Simulation summary

| Compound | Space group | System | Method | Remark | Volume [Å³/atom] |
|---|---|---|---|---|---|
| Cu2HgGeS2Te2 | Fmm2 | -1.6% biaxial strain in the (010) plane | GGA-PBEsol | - | 23 |
| Heusler VRu2Si | - | at 2.5 GPa | LAK | not the ground state | 13 |
| monoclinic Ca2Cd3ZnO6 | C2, no. 5 | - | HSE06 hybrid DFT | - | 19 |
| orthorhombic CaPbHf2O6 | Imm2, no. 44 | - | SevenNet-l3i5 (machine-learned potential) | - | 14 |